compound	space group	system	method	remark	shortest Si-Si distance (among the unstrained crystal's neighbours, at the highest stress) [Å]	longest Si-Si distance (among the unstrained crystal's neighbours, at the highest stress) [Å]	shortest Zr-Si distance (among the unstrained crystal's neighbours, at the highest stress) [Å]	longest Zr-Si distance (among the unstrained crystal's neighbours, at the highest stress) [Å]
ZrSi₂ (zirconium disilicide)	Cmcm, orthorhombic	C49 structure, axes c < a < b, in tension along [100], other stresses relaxed	DFT (r2SCAN)	past the first instability in r2SCAN	2.41	2.86	2.76	3.17